Relaxed structures from a DFT study of these cases:
- methoxo(methyl)bis(methylcyclopentadienyl)hafnium adsorbed on a full inhibitor layer of aniline (bound by aniline → C6H6N* + ½ H2; 2.7 per nm²) on bare W(110)
- the reaction Hf(MeCp)2Me(OMe) → C14H19HfO* + H* (by C-H scission; Hf(MeCp)2Me(OMe) = methoxo(methyl)bis(methylcyclopentadienyl)hafnium) at a full inhibitor layer of aniline (bound by aniline → C6H6N* + ½ H2; 2.7 per nm²) on bare W(110)
- the reaction [C6H6N]* + Hf(MeCp)2Me(OMe) → Me* + [C6H6N]Hf(MeCp)2(OMe)* (Hf(MeCp)2Me(OMe) = methoxo(methyl)bis(methylcyclopentadienyl)hafnium) at a full inhibitor layer of aniline (bound by aniline → C6H6N* + ½ H2; 2.7 per nm²) on bare W(110)
- the reaction Hf(MeCp)2Me(OMe) → Hf(MeCp)2(OMe)* + Me* (Hf(MeCp)2Me(OMe) = methoxo(methyl)bis(methylcyclopentadienyl)hafnium) at a full inhibitor layer of aniline (bound by aniline → C6H6N* + ½ H2; 2.7 per nm²) on bare W(110)
- methoxo(methyl)bis(methylcyclopentadienyl)hafnium adsorbed on a full inhibitor layer of aniline (bound by aniline → C6H6N* + ½ H2; 2.7 per nm²), less one molecule per cell, on bare W(110)
- the reaction Hf(MeCp)2Me(OMe) → Hf(MeCp)2(OMe)* + Me* (Hf(MeCp)2Me(OMe) = methoxo(methyl)bis(methylcyclopentadienyl)hafnium) at a full inhibitor layer of aniline (bound by aniline → C6H6N* + ½ H2; 2.7 per nm²), less one molecule per cell, on bare W(110)

They can include metastable forms and reference structures, such as a clean host or a free molecule. Learned potentials proposed many of the starting structures, and made any amorphous part.

A slab (C38H44HfN4OW84), relaxed in r2SCAN+rVV10 with the first 42 atoms held:
172
Lattice="12.9382 0 0 -5.9863 11.47 0 0 0 30" pbc="T T F"
W 3.862 0.273 6
W 11.586 0.819 6
W 6.373 1.365 6
W 1.159 1.912 6
W 8.883 2.458 6
W 3.669 3.004 6
W -1.545 3.55 6
W 6.179 4.096 6
W 0.965 4.643 6
W 8.69 5.189 6
W 3.476 5.735 6
W -1.738 6.281 6
W 5.986 6.827 6
W 0.772 7.374 6
W 8.497 7.92 6
W 3.283 8.466 6
W -1.931 9.012 6
W 5.793 9.558 6
W 0.579 10.104 6
W -4.635 10.651 6
W 3.09 11.197 6
W 0 0 8.235
W 7.724 0.546 8.235
W 2.51 1.092 8.235
W 10.235 1.639 8.235
W 5.021 2.185 8.235
W -0.193 2.731 8.235
W 7.531 3.277 8.235
W 2.317 3.823 8.235
W 10.042 4.37 8.235
W 4.828 4.916 8.235
W -0.386 5.462 8.235
W 7.338 6.008 8.235
W 2.124 6.554 8.235
W -3.09 7.101 8.235
W 4.635 7.647 8.235
W -0.579 8.193 8.235
W 7.145 8.739 8.235
W 1.931 9.285 8.235
W -3.283 9.832 8.235
W 4.441 10.378 8.235
W -0.772 10.924 8.235
W 3.871 0.272 10.442
W 0.76 7.401 10.434
W 3.287 8.452 10.445
W 0.592 10.106 10.432
W 3.113 11.172 10.421
W 11.591 0.84 10.462
W 6.353 1.363 10.465
W 1.153 1.915 10.527
W 8.889 2.463 10.482
W 3.637 3.012 10.479
W -1.549 3.553 10.455
W 6.199 4.076 10.458
W 0.963 4.646 10.496
W 8.698 5.184 10.476
W 3.46 5.744 10.484
W -1.752 6.29 10.48
W 5.995 6.821 10.459
W 8.494 7.922 10.49
W -1.934 9.021 10.484
W 5.807 9.554 10.519
W -4.631 10.651 10.507
W 7.85 0.532 12.596
W 10.26 1.714 12.606
W 4.845 4.868 12.629
W -0.387 5.516 12.56
W 7.3 6.001 12.636
W -0.603 8.248 12.631
W -3.284 9.796 12.64
W 4.405 10.417 12.581
W 2.626 1.066 12.692
W 5.032 2.159 12.65
W -0.173 2.769 12.692
W 7.51 3.279 12.718
W 9.987 4.368 12.676
W 2.07 6.564 12.66
W -3.034 7.109 12.718
W 4.616 7.635 12.713
W 7.096 8.725 12.718
W 1.922 9.245 12.671
W -0.693 10.934 12.693
W 12.786 0.008 12.829
W 2.281 3.903 12.86
N 6.273 2.161 14.372
N 2.684 5.558 14.417
N 1.01 3.128 14.474
N 9.942 5.706 14.457
C 6.601 0.761 14.559
C 4.057 5.99 14.583
C -5.116 10.382 14.627
C -3.761 11.04 14.578
C 1.014 1.727 14.704
C 2.421 10.528 14.704
C 8.012 0.47 14.764
C 2.285 1.03 14.809
C 5.029 4.933 14.798
C 6.444 5.316 14.788
C 6.843 6.702 14.847
C 5.791 7.733 14.829
C 0.033 9.828 14.761
C -0.409 11.218 14.832
H 9.037 5.487 14.859
C 4.389 7.371 14.884
C 1.458 9.464 14.857
C -0.228 1.082 15.017
H -0.704 7.028 15.006
H 7.863 9.355 14.996
H 3.44 10.325 15.055
H -2.978 10.487 15.109
C 6.661 11.143 15.073
H 5.969 2.629 15.228
H 0.608 3.682 15.229
H 7.126 4.607 15.249
H -0.662 9.111 15.203
H 8.631 1.185 15.299
H 11.865 1.692 15.321
H 2.151 5.495 15.284
H 6.023 8.66 15.338
H 4.714 0.026 15.425
H 4.712 4.073 15.378
H 7.743 6.938 15.408
H 3.674 8.01 15.388
H 3.022 1.417 15.506
C -2.034 5.413 15.457
H 1.712 8.606 15.473
H 5.815 10.649 15.532
C -0.864 6.157 15.631
H 9.758 3.761 16.213
C 10.664 4.346 16.34
H 3.017 3.281 16.381
C 0.039 5.84 16.647
H 7.414 2.952 16.82
H 0.915 6.464 16.793
C -1.376 4.038 17.348
H 6.314 5.357 17.35
C 3.007 3.541 17.43
H 3.929 5.57 17.431
H 0.338 11.176 17.447
C -0.205 4.781 17.511
H 2.454 0.729 17.734
H -1.339 10.664 17.681
H 0.866 1.484 17.823
C 7.233 3.377 17.8
O 4.996 1.197 17.984
H -1.594 3.216 18.022
C 3.474 4.76 17.984
C 6.64 4.633 18.08
C -0.559 11.339 18.055
H 8.269 0.887 18.223
C 1.834 1.402 18.328
H 0.494 4.549 18.305
C 2.472 2.743 18.473
Hf 4.987 2.924 18.867
C 7.541 2.735 19.021
H -0.337 11.059 19.093
C 8.229 1.419 19.174
H 1.668 0.942 19.304
C 3.247 4.716 19.376
H 9.257 1.561 19.522
C 6.581 4.772 19.486
C 2.639 3.472 19.675
H 7.73 0.775 19.901
H 6.183 5.62 20.023
C 7.125 3.602 20.062
H 3.505 5.484 20.09
H 2.347 3.13 20.656
H 3.982 1.256 20.889
C 4.847 1.928 20.881
H 5.736 1.312 21.059
H 7.214 3.399 21.118
H 4.747 2.597 21.742

A slab (C38H44HfN4OW84), relaxed in r2SCAN+rVV10 with the first 42 atoms held:
172
Lattice="12.9382 0 0 -5.9863 11.47 0 0 0 30" pbc="T T F"
W 3.862 0.273 6
W 11.586 0.819 6
W 6.373 1.365 6
W 1.159 1.912 6
W 8.883 2.458 6
W 3.669 3.004 6
W -1.545 3.55 6
W 6.179 4.096 6
W 0.965 4.643 6
W 8.69 5.189 6
W 3.476 5.735 6
W -1.738 6.281 6
W 5.986 6.827 6
W 0.772 7.374 6
W 8.497 7.92 6
W 3.283 8.466 6
W -1.931 9.012 6
W 5.793 9.558 6
W 0.579 10.104 6
W -4.635 10.651 6
W 3.09 11.197 6
W 0 0 8.235
W 7.724 0.546 8.235
W 2.51 1.092 8.235
W 10.235 1.639 8.235
W 5.021 2.185 8.235
W -0.193 2.731 8.235
W 7.531 3.277 8.235
W 2.317 3.823 8.235
W 10.042 4.37 8.235
W 4.828 4.916 8.235
W -0.386 5.462 8.235
W 7.338 6.008 8.235
W 2.124 6.554 8.235
W -3.09 7.101 8.235
W 4.635 7.647 8.235
W -0.579 8.193 8.235
W 7.145 8.739 8.235
W 1.931 9.285 8.235
W -3.283 9.832 8.235
W 4.441 10.378 8.235
W -0.772 10.924 8.235
W 3.871 0.272 10.444
W 0.76 7.403 10.435
W 3.285 8.452 10.446
W 0.591 10.107 10.432
W 3.113 11.17 10.42
W 11.592 0.84 10.462
W 6.352 1.364 10.464
W 1.153 1.915 10.529
W 8.888 2.463 10.48
W 3.637 3.013 10.482
W -1.55 3.551 10.453
W 6.199 4.076 10.457
W 0.964 4.646 10.497
W 8.697 5.184 10.474
W 3.459 5.744 10.485
W -1.752 6.29 10.479
W 5.994 6.821 10.459
W 8.494 7.922 10.49
W -1.934 9.021 10.484
W 5.808 9.554 10.519
W -4.631 10.652 10.508
W 7.848 0.534 12.585
W 10.258 1.713 12.606
W 4.845 4.868 12.63
W -0.388 5.515 12.558
W 7.3 6.002 12.632
W -0.604 8.245 12.631
W -3.284 9.797 12.642
W 4.406 10.416 12.58
W 2.628 1.065 12.694
W 5.033 2.159 12.656
W -0.177 2.771 12.691
W 7.508 3.28 12.718
W 9.986 4.366 12.672
W 2.069 6.565 12.663
W -3.035 7.107 12.718
W 4.615 7.635 12.714
W 7.097 8.726 12.715
W 1.921 9.246 12.676
W -0.691 10.933 12.697
W 12.787 0.009 12.831
W 2.277 3.903 12.862
N 6.278 2.157 14.377
N 2.674 5.562 14.422
C 6.614 0.757 14.549
N 1.002 3.123 14.473
N 9.934 5.699 14.451
C 4.049 5.987 14.586
C -5.107 10.378 14.629
C -3.754 11.041 14.581
C 8.03 0.477 14.746
C 1.011 1.722 14.704
C 2.447 10.535 14.692
C 2.287 1.032 14.81
C 5.015 4.924 14.798
C 6.432 5.297 14.773
H 9.027 5.48 14.849
C 6.846 6.68 14.836
C 5.799 7.718 14.825
C 0.064 9.822 14.758
C -0.39 11.21 14.835
C 4.394 7.366 14.886
C 1.49 9.467 14.86
C -0.226 1.073 15.024
H 7.876 9.35 14.998
H 3.468 10.341 15.042
H -0.753 7.053 15.059
H -2.97 10.492 15.114
C 6.67 11.133 15.078
H 6.002 2.615 15.249
H 0.603 3.676 15.23
H 7.107 4.579 15.233
H -0.626 9.098 15.194
H 8.641 1.195 15.287
H 11.864 1.679 15.325
H 2.136 5.51 15.287
H 6.039 8.641 15.338
H 4.737 0.01 15.441
H 4.701 4.062 15.376
C -2.045 5.395 15.449
H 7.742 6.905 15.41
H 3.687 8.011 15.393
H 3.018 1.425 15.509
H 1.748 8.614 15.479
H 5.825 10.634 15.534
C -0.897 6.163 15.659
H 9.791 3.68 16.119
C 10.672 4.292 16.291
H 3.058 3.327 16.387
C 0.001 5.836 16.676
H 0.862 6.475 16.851
H 7.608 3.544 17.166
C -1.375 3.977 17.304
H 6.066 5.749 17.253
H 7.129 0.942 17.373
C 2.968 3.612 17.426
H 3.605 5.748 17.399
C -0.228 4.747 17.506
H -0.166 11.237 17.539
H 1.214 1.244 17.736
H 2.898 0.742 17.878
O 5.284 1.715 17.915
H -1.574 3.125 17.945
C 6.239 0.686 17.961
C 3.247 4.895 17.958
C 7.253 4.041 18.059
C 6.42 5.188 18.104
H 0.464 4.509 18.302
C 2.114 1.338 18.351
C 2.528 2.768 18.474
H 8.73 1.905 18.934
Hf 4.978 3.36 18.931
H 6.551 0.479 18.991
H 1.904 0.909 19.331
C 2.981 4.851 19.346
C 7.518 3.617 19.378
C 6.181 5.484 19.469
C 2.55 3.54 19.661
C 8.441 2.517 19.788
H 5.59 6.306 19.844
H 3.099 5.665 20.045
H 9.353 2.937 20.222
C 6.835 4.508 20.248
H 7.999 1.862 20.541
H 2.281 3.18 20.642
H 4.183 1.479 20.86
C 4.923 2.286 20.908
H 5.891 1.823 21.126
H 6.834 4.447 21.325
H 4.668 2.907 21.772

A slab (C38H44HfN4OW84), relaxed in r2SCAN+rVV10 with the first 42 atoms held:
172
Lattice="12.9382 0 0 -5.9863 11.47 0 0 0 30" pbc="T T F"
W 3.862 0.273 6
W 11.586 0.819 6
W 6.373 1.365 6
W 1.159 1.912 6
W 8.883 2.458 6
W 3.669 3.004 6
W -1.545 3.55 6
W 6.179 4.096 6
W 0.965 4.643 6
W 8.69 5.189 6
W 3.476 5.735 6
W -1.738 6.281 6
W 5.986 6.827 6
W 0.772 7.374 6
W 8.497 7.92 6
W 3.283 8.466 6
W -1.931 9.012 6
W 5.793 9.558 6
W 0.579 10.104 6
W -4.635 10.651 6
W 3.09 11.197 6
W 0 0 8.235
W 7.724 0.546 8.235
W 2.51 1.092 8.235
W 10.235 1.639 8.235
W 5.021 2.185 8.235
W -0.193 2.731 8.235
W 7.531 3.277 8.235
W 2.317 3.823 8.235
W 10.042 4.37 8.235
W 4.828 4.916 8.235
W -0.386 5.462 8.235
W 7.338 6.008 8.235
W 2.124 6.554 8.235
W -3.09 7.101 8.235
W 4.635 7.647 8.235
W -0.579 8.193 8.235
W 7.145 8.739 8.235
W 1.931 9.285 8.235
W -3.283 9.832 8.235
W 4.441 10.378 8.235
W -0.772 10.924 8.235
W 3.868 0.278 10.443
W -1.553 3.556 10.445
W 5.998 6.827 10.449
W 0.759 7.397 10.436
W 3.281 8.447 10.446
W 0.594 10.104 10.437
W 3.106 11.174 10.42
W 11.595 0.84 10.451
W 6.347 1.366 10.476
W 1.164 1.928 10.527
W 8.884 2.462 10.479
W 3.627 3.018 10.499
W 6.191 4.077 10.46
W 0.956 4.645 10.485
W 8.701 5.183 10.467
W 3.449 5.721 10.497
W -1.745 6.29 10.487
W 8.501 7.922 10.485
W -1.928 9.021 10.482
W 5.807 9.557 10.507
W -4.631 10.645 10.503
W 7.843 0.533 12.607
W 10.253 1.713 12.592
W -0.333 5.495 12.565
W 7.312 6 12.606
W -0.603 8.241 12.638
W -3.275 9.794 12.63
W 4.393 10.421 12.558
W 2.587 1.045 12.711
W 4.985 2.188 12.658
W -0.164 2.765 12.674
W 7.509 3.275 12.716
W 9.99 4.361 12.657
W 4.852 4.912 12.655
W 2.103 6.529 12.677
W -3.014 7.099 12.706
W 4.613 7.666 12.682
W 7.101 8.693 12.746
W 1.915 9.248 12.673
W -0.708 10.942 12.701
W 12.765 0.017 12.807
W 2.396 3.854 13.354
N 6.273 2.171 14.354
N 0.705 3.087 14.539
N 9.931 5.704 14.459
N 2.709 5.806 14.53
C -3.918 11.006 14.523
C 6.573 0.76 14.551
C 4.11 6.158 14.629
C -5.254 10.321 14.566
C 0.793 1.673 14.711
C 0.004 9.82 14.731
C 2.388 10.525 14.736
C 7.98 0.463 14.78
C 2.089 0.98 14.783
C 5.152 5.153 14.802
H 9.006 5.487 14.814
C 6.552 5.57 14.762
C 6.91 6.98 14.763
C 5.809 7.948 14.795
C -0.449 11.217 14.827
C 4.43 7.536 14.866
C 1.429 9.457 14.859
C -0.418 0.991 15.029
H -0.577 6.787 15.031
H 7.78 9.307 14.953
C 6.5 11.058 15.027
H 3.402 10.324 15.093
H -3.131 10.484 15.086
H 6.039 2.676 15.21
H -0.696 9.093 15.155
H 8.594 1.183 15.311
H 11.643 1.572 15.304
H 0.26 3.577 15.311
H 7.216 4.919 15.332
H 7.808 7.235 15.317
H 3.698 8.18 15.336
H 5.992 8.858 15.338
H 4.673 0.009 15.439
H 4.951 4.286 15.399
H 2.196 5.904 15.402
H 5.64 10.555 15.447
H 2.812 1.284 15.525
C -2.103 5.339 15.479
H 1.675 8.594 15.472
C 3.095 3.399 15.557
H 3.961 2.732 15.656
C -0.86 5.955 15.674
H -2.818 8.4 15.879
H 2.286 2.941 16.12
H 3.322 4.304 16.119
H 9.511 3.816 16.215
C 10.466 4.312 16.369
C -0.028 5.555 16.72
H 0.907 6.08 16.888
C -2.996 8.384 16.965
H 0.547 11.054 17.048
H 1.198 0.84 17.123
H -4.058 8.165 17.13
C -1.635 3.913 17.398
H -2.404 7.565 17.386
H -0.006 8.438 17.501
O -2.644 9.602 17.544
C -0.397 4.53 17.583
H 7.279 9.859 17.665
C 1.55 0.784 18.143
H 10.993 3.113 18.06
C 0.223 11.125 18.076
H 6.068 1.862 18.403
H 2.727 2.668 18.369
H 0.258 4.221 18.388
C 0.139 8.591 18.571
Hf -2.235 11.158 18.59
C 7.386 10.003 18.741
C 5.949 0.859 18.788
C 2.37 1.744 18.801
H 1.145 8.242 18.824
C -0.024 10.03 18.927
C -4.704 11.195 19.032
H -0.574 7.957 19.101
H 7.809 9.092 19.17
H 6.385 10.132 19.161
C 5.557 0.505 20.096
C 2.597 1.278 20.113
C -0.484 10.553 20.173
C -4.005 11.469 20.245
H 5.317 1.189 20.893
H 3.161 1.787 20.877
H -0.715 9.971 21.054
H -4.04 10.868 21.143

A slab (C38H44HfN4OW84), relaxed in r2SCAN+rVV10 with the first 42 atoms held:
172
Lattice="12.9382 0 0 -5.9863 11.47 0 0 0 30" pbc="T T F"
W 3.862 0.273 6
W 11.586 0.819 6
W 6.373 1.365 6
W 1.159 1.912 6
W 8.883 2.458 6
W 3.669 3.004 6
W -1.545 3.55 6
W 6.179 4.096 6
W 0.965 4.643 6
W 8.69 5.189 6
W 3.476 5.735 6
W -1.738 6.281 6
W 5.986 6.827 6
W 0.772 7.374 6
W 8.497 7.92 6
W 3.283 8.466 6
W -1.931 9.012 6
W 5.793 9.558 6
W 0.579 10.104 6
W -4.635 10.651 6
W 3.09 11.197 6
W 0 0 8.235
W 7.724 0.546 8.235
W 2.51 1.092 8.235
W 10.235 1.639 8.235
W 5.021 2.185 8.235
W -0.193 2.731 8.235
W 7.531 3.277 8.235
W 2.317 3.823 8.235
W 10.042 4.37 8.235
W 4.828 4.916 8.235
W -0.386 5.462 8.235
W 7.338 6.008 8.235
W 2.124 6.554 8.235
W -3.09 7.101 8.235
W 4.635 7.647 8.235
W -0.579 8.193 8.235
W 7.145 8.739 8.235
W 1.931 9.285 8.235
W -3.283 9.832 8.235
W 4.441 10.378 8.235
W -0.772 10.924 8.235
W 3.868 0.278 10.447
W -1.552 3.555 10.443
W 5.999 6.827 10.449
W 0.758 7.397 10.437
W 3.279 8.447 10.444
W 0.591 10.105 10.439
W 3.106 11.173 10.417
W 11.596 0.839 10.45
W 6.345 1.367 10.476
W 1.166 1.927 10.524
W 8.885 2.464 10.476
W 3.628 3.017 10.502
W 6.192 4.078 10.461
W 0.957 4.644 10.486
W 8.703 5.184 10.465
W 3.449 5.721 10.498
W -1.745 6.29 10.488
W 8.502 7.922 10.486
W -1.929 9.021 10.486
W 5.807 9.556 10.504
W -4.629 10.645 10.502
W 7.846 0.533 12.596
W 10.257 1.714 12.589
W -0.333 5.494 12.564
W 7.314 6.001 12.611
W -0.599 8.239 12.642
W -3.277 9.796 12.636
W 4.394 10.423 12.552
W 2.586 1.046 12.718
W 4.988 2.188 12.66
W -0.158 2.763 12.673
W 7.514 3.278 12.711
W 9.993 4.363 12.656
W 4.853 4.915 12.657
W 2.101 6.529 12.681
W -3.02 7.097 12.708
W 4.607 7.668 12.675
W 1.912 9.25 12.674
W -0.704 10.942 12.706
W 12.768 0.013 12.791
W 7.099 8.692 12.752
W 2.406 3.856 13.358
N 6.298 2.192 14.348
N 0.715 3.098 14.538
N 9.959 5.694 14.46
N 2.706 5.808 14.536
C -3.919 11.01 14.532
C 6.606 0.786 14.555
C 4.106 6.168 14.633
C -5.249 10.318 14.579
C 0.799 1.682 14.706
C 2.408 10.539 14.721
C 8.013 0.482 14.766
C 2.089 0.981 14.796
C 5.157 5.174 14.808
H 9.051 5.443 14.838
C 6.555 5.599 14.764
C 6.904 7.013 14.753
C 4.418 7.552 14.848
C 5.796 7.975 14.772
C 0.019 9.857 14.773
C 1.441 9.479 14.865
C -0.411 11.251 14.851
C -0.42 1.001 14.999
H 7.778 9.317 15.005
C 6.498 11.067 15.005
H 3.424 10.331 15.07
H -3.126 10.477 15.076
H 6.066 2.701 15.202
H -0.784 7.09 15.169
H -0.679 9.139 15.207
H 8.637 1.198 15.293
H 11.64 1.584 15.263
H 0.264 3.582 15.309
H 7.223 4.953 15.337
H 7.79 7.28 15.321
H 3.685 8.192 15.32
H 5.971 8.877 15.331
H 4.694 0.071 15.416
H 4.964 4.3 15.398
H 2.188 5.901 15.406
H 5.638 10.564 15.424
H 2.809 1.298 15.532
C -2.021 5.368 15.451
H 1.688 8.62 15.481
C 3.11 3.403 15.56
H 3.98 2.739 15.652
C -0.905 6.167 15.722
H 9.866 3.586 16.023
H 2.307 2.949 16.138
H 3.341 4.308 16.117
H -3.173 8.151 16.102
C 10.727 4.215 16.234
C -0.014 5.824 16.739
H 0.813 6.492 16.963
H -1.962 10.346 17.084
H 1.127 1.168 17.205
C -1.318 3.874 17.238
H 8.229 6.15 17.237
C -3.069 8.401 17.153
H 5.703 6.823 17.334
C -0.205 4.677 17.499
H 11.65 0.088 17.722
C -2.418 9.56 17.667
H -1.482 2.976 17.824
H 4.634 8.173 17.752
C 5.552 7.647 18.04
O 6.641 8.515 18.035
C 0.835 0.667 18.115
C 8.751 6.287 18.186
C -3.493 7.605 18.242
H 0.492 4.41 18.283
H 9.473 5.474 18.289
Hf -4.822 9.702 18.346
C 12.486 0.128 18.406
H 8.016 6.194 18.988
H 5.408 7.228 19.042
C -2.449 9.487 19.072
C 1.636 0.483 19.266
H 2.664 0.794 19.369
C -3.16 8.308 19.438
H 4.631 10.033 19.68
C 6.508 11.063 19.708
H -2.044 10.217 19.755
C -5.117 11.243 20.231
H -3.316 7.944 20.443
C 5.366 10.394 20.399
H 5.703 9.544 20.996
H 4.861 11.091 21.073
H -4.793 10.958 21.222

A slab (C38H44HfN4OW84, net moment 0.9 μB), relaxed in r2SCAN+rVV10 with the first 42 atoms held:
172
Lattice="12.9382 0 0 -5.9863 11.47 0 0 0 30" pbc="T T F"
W 3.862 0.273 6
W 11.586 0.819 6
W 6.373 1.365 6
W 1.159 1.912 6
W 8.883 2.458 6
W 3.669 3.004 6
W -1.545 3.55 6
W 6.179 4.096 6
W 0.965 4.643 6
W 8.69 5.189 6
W 3.476 5.735 6
W -1.738 6.281 6
W 5.986 6.827 6
W 0.772 7.374 6
W 8.497 7.92 6
W 3.283 8.466 6
W -1.931 9.012 6
W 5.793 9.558 6
W 0.579 10.104 6
W -4.635 10.651 6
W 3.09 11.197 6
W 0 0 8.235
W 7.724 0.546 8.235
W 2.51 1.092 8.235
W 10.235 1.639 8.235
W 5.021 2.185 8.235
W -0.193 2.731 8.235
W 7.531 3.277 8.235
W 2.317 3.823 8.235
W 10.042 4.37 8.235
W 4.828 4.916 8.235
W -0.386 5.462 8.235
W 7.338 6.008 8.235
W 2.124 6.554 8.235
W -3.09 7.101 8.235
W 4.635 7.647 8.235
W -0.579 8.193 8.235
W 7.145 8.739 8.235
W 1.931 9.285 8.235
W -3.283 9.832 8.235
W 4.441 10.378 8.235
W -0.772 10.924 8.235
W 3.869 0.278 10.444
W -1.553 3.556 10.445
W 5.998 6.827 10.449
W 0.759 7.397 10.436
W 3.282 8.447 10.445
W 0.594 10.104 10.436
W 3.107 11.174 10.419
W 11.595 0.84 10.451
W 6.347 1.366 10.476
W 1.164 1.928 10.526
W 8.884 2.462 10.479
W 3.627 3.018 10.499
W 6.192 4.076 10.461
W 0.956 4.645 10.486
W 8.701 5.183 10.466
W 3.449 5.721 10.497
W -1.745 6.29 10.487
W 8.501 7.922 10.485
W -1.929 9.021 10.482
W 5.808 9.557 10.507
W -4.63 10.645 10.503
W 7.845 0.532 12.604
W 10.255 1.713 12.592
W -0.332 5.496 12.568
W 7.312 5.998 12.607
W -0.602 8.242 12.639
W -3.276 9.797 12.631
W 4.394 10.42 12.557
W 2.588 1.046 12.712
W 4.986 2.188 12.659
W -0.164 2.764 12.673
W 7.509 3.275 12.717
W 9.99 4.361 12.657
W 4.852 4.911 12.654
W 2.104 6.529 12.678
W -3.014 7.098 12.706
W 4.614 7.665 12.681
W 7.102 8.694 12.745
W 1.915 9.247 12.672
W -0.706 10.941 12.7
W 12.765 0.015 12.806
W 2.399 3.853 13.353
N 6.276 2.17 14.353
C 6.575 0.758 14.548
N 0.705 3.089 14.536
N 9.935 5.703 14.454
N 2.712 5.806 14.529
C -3.914 11.01 14.525
C 4.114 6.158 14.628
C -5.249 10.322 14.565
C 0.793 1.674 14.706
C 0.005 9.822 14.736
C 2.389 10.523 14.736
C 7.982 0.462 14.776
C 2.089 0.982 14.784
C 5.156 5.154 14.801
H 9.013 5.49 14.817
C 6.556 5.572 14.766
C 6.912 6.982 14.763
C 5.811 7.949 14.794
C -0.445 11.217 14.83
C 4.433 7.537 14.865
C 1.43 9.457 14.86
C -0.417 0.99 15.025
H -0.591 6.819 15.045
H 7.786 9.31 14.959
C 6.505 11.058 15.024
H 3.402 10.323 15.094
H -3.128 10.491 15.092
H 6.043 2.672 15.211
H -0.694 9.098 15.165
H 8.593 1.181 15.313
H 11.646 1.57 15.305
H 0.263 3.578 15.311
H 7.219 4.923 15.337
H 7.811 7.24 15.316
H 3.701 8.178 15.339
H 5.993 8.859 15.337
H 4.682 0.008 15.444
H 4.955 4.285 15.395
H 2.2 5.899 15.401
H 2.806 1.29 15.527
C -2.091 5.339 15.471
H 1.676 8.594 15.471
H 5.648 10.554 15.451
C 3.097 3.4 15.552
H 3.962 2.734 15.652
C -0.858 5.971 15.672
H -2.835 8.412 15.875
H 2.29 2.944 16.12
H 3.326 4.305 16.112
H 9.543 3.792 16.191
C 10.492 4.297 16.348
C -0.02 5.57 16.713
H 0.905 6.11 16.889
C -3.014 8.409 16.961
H -4.079 8.195 17.125
H 0.507 11.058 17.099
H 1.219 0.831 17.157
C -1.602 3.898 17.371
H -2.432 7.584 17.387
H -0.013 8.442 17.533
O -2.655 9.624 17.534
C -0.373 4.53 17.562
H 7.256 9.875 17.715
H 11.038 3.087 18.026
C 0.205 11.119 18.135
C 1.548 0.788 18.185
H 2.751 2.655 18.402
H 0.287 4.219 18.363
H 6.038 1.85 18.481
C 0.136 8.58 18.605
Hf -2.253 11.127 18.679
C 2.373 1.743 18.84
C 7.353 10.024 18.792
C 5.935 0.843 18.859
H 1.141 8.221 18.852
C -0.024 10.015 18.98
H -0.579 7.941 19.126
C -4.733 11.214 19.083
H 7.769 9.112 19.227
H 6.348 10.156 19.202
C 5.563 0.475 20.17
C 2.573 1.291 20.162
C -0.458 10.524 20.238
C 1.929 0.03 20.304
H 3.138 1.8 20.926
H 5.324 1.15 20.975
H -0.677 9.933 21.116
H -4.112 10.911 21.209
